r2SCAN on PBEsol geometries run on CuAl₂ in I4/mcm, Ti randomly substituted for Al, defect-to-lattice-site ratio 11.9:100, corresponding to 18% of the aluminum positions finished: density of states at the Fermi level = 0.46 states/(eV atom)
PBE0-D3(BJ)//ωB97X-D3(BJ) run on oxidative addition W(CO)₅(g) + PH₃(g) → WH(PH₂)(CO)₅(g) (remark: the same calculation in ωB97M-V missed its lab check on transition metals' reaction enthalpies; a species has a lower, rearranged form) finished: reaction enthalpy at 298 K = -45.7 kJ/mol
r2SCAN meta-GGA run on Si in Fd-3m, interstitial Zr at the perfect 60° dislocation, Burgers vector 1/2⟨110⟩, line along ⟨110⟩, glide plane (111), core structure: glide set, with a 5/7 ring and its core atoms paired along the line, one defect per 15.4 Å of line (remark: this method missed its lab check) finished: binding energy to the dislocation (positive if they attract, charge 0) = 1.86 eV
r2SCAN+rVV10 run on GaN(0001) with its top Ga layer fully capped by OH and H₂O in a 3:1 ratio, Al atom (in C2H6Al; bonded to 2 C, and to 2 O of the surface) of the adsorbed product of the step O-H* + AlMe3 → O-AlMe2* + CH4, adsorbed at a surface density of 0.95 × 10¹⁴ per cm² (remark: the slab has an unscreened polarization field; the surface is metastable, as it has a lower form; the product may have lower forms) finished: shortest bond length Al-C = 1.96 Å, longest bond length Al-C = 1.99 Å, shortest bond length Al-O (to the surface) = 1.86 Å, longest bond length Al-O (to the surface) = 1.88 Å, height above the adsorbate-free surface's top heavy atom = 1.2 Å
RPBE//rev-vdW-DF2 run on the reaction RuO(EtCp)* → Ru(EtCp)* + O* on Ru(10-15) precovered with 11.8 O per nm², 1.35 nm² cell (remark: the layer rearranges into a higher form than its reference, and a lower one may exist; the search may have missed a lower arrangement of the layer) finished: activation barrier from the adsorbed reactant = 1.36 eV
HSE06 on r2SCAN+rVV10 geometries run on layered hexagonal (held flat) AlN with Li on 4.17% of the cation sites and Ta on 4.17% of the cation sites, stress-free, one quasi-random Al44Li2Ta2N48 cell (remark: not checked against measurements) finished: energy relative to the wurtzite phase = 151.5 meV per formula unit
G0W0@ωB97X-D3(BJ)//ωB97X-D3(BJ) run on gaseous ZnPh2, name: diphenylzinc finished: binding energy of occupied level 1 (counted from the highest, with levels of like energy grouped) = 9.0 eV
r2SCAN on r2SCAN+rVV10 geometries run on hydroxylated α-Al₂O₃(0001) surface with 15.3 bridging OH groups per nm², intact adsorbed GaBr3, adsorbed at a surface density of 0.73 × 10¹⁴ per cm² finished: shift of the vacuum level by the adsorbate (relative to the adsorbate-free surface) = 1.13 eV